Computed values

Crystal  Space group  System  Functional  Remark  Result
monoclinic C$_{12}$H$_{16}$CdN$_{2}$S$_{8}$  No. 12  (010) plane strained biaxially by -1.6%  HSE06+D3(BJ)  doubtful  hole effective mass (harmonic mean over directions) 2.959 m₀
D022 vanadium trialuminide  -  sheared by +3.6% between the [100] and [001] axes  DFT-r2SCAN  -  theoretical bandgap energy 0.00 eV
hexagonal Hf$_{2}$Zr$_{2}$Al$_{3}$  No. 191  (0001) plane strained biaxially by +1%  DFT-PBEsol  -  D(E) averaged from about 0.2 eV below to about 0.2 eV above E$_{F}$ 0.524 states/eV per atom; strain-induced change in total energy 2.655 meV per atom; avg. in-plane stress (+ = tension) 2.368 GPa
ZnGa2Se4  Fd-3m  -1.5% uniaxial strain along [110]  DFT-PBEsol  -  strain-induced change in total energy 1.212 meV per atom; tension-positive uniaxial stress -1.153 GPa
tetragonal W$_{8}$Pt  No. 139  external pressure of 8 GPa  EAM (force field)  -  volume 15.6 Å³ per atom
orthorhombic HfZr$_{2}$Pt$_{4}$Bi$_{4}$  No. 42  -  revTPSS  doubtful: the gap is so narrow that the bands may be crossed or inverted  theoretical bandgap energy 0.07 eV
TaW2Ag  Fm-3m  -  EAM (force field)  -  volume 16.9 Å³ per atom
tetragonal Na$_{2}$MnSiSe$_{4}$  No. 81  (100) plane strained biaxially by +1%  evGW0@r2SCAN  -  theoretical bandgap energy 3.34 eV
monoclinic Au$_{3}$Cd$_{2}$AsO$_{6}$  No. 12  keeping the Ag$_{3}$Cd$_{2}$AsO$_{6}$ lattice  DFT-r2SCAN  -  mean nearest-neighbour (NN) spacing 1.990 Å; average nearest-neighbor distance at the 2-coordinate Au site 2.079 Å
monoclinic NaIn$_{2}$GaI$_{4}$  No. 10  -  DFT-r2SCAN  -  m$_{e}$* 0.29 m₀
orthorhombic Zr$_{4}$Si$_{4}$Te$_{2}$SeS  No. 39  -  MACE-MPA-0 (machine-learned potential)  doubtful: it relaxed to a cell whose proportions differ from the given one's by over 8%  compression modulus 70 GPa
triclinic C$_{2}$H$_{6}$N$_{10}$O$_{2}$  No. 2  -  PET-OMat-S+D3(BJ) (machine-learned potential)  without LO-TO splitting  highest phonon wavenumber at q = 0 (without LO–TO splitting) 2892 cm⁻¹
C6H4N2Se  P21/c  at 1.5 GPa  rVV10  without LO-TO splitting  highest phonon wavenumber at q = 0 (without LO–TO splitting) 3134 cm⁻¹
Cs3TaO4  I-42m  -  DFT-PBEsol  -  elastic Debye temperature θ$_{D}$ 136.6 K
rhombohedral AgBiTe$_{2}$ (silver bismuth telluride)  No. 166  initial symmetry P$\bar{3}$m1  DFT-r2SCAN  -  formation energy per atom -0.19 eV atom⁻¹
orthorhombic Ca$_{2}$Mg$_{2}$SiGe  No. 26  -  DFT-HSE06  -  theoretical E$_{g}$ (direct) 0.361 eV; median optical excitation energy 2.726 eV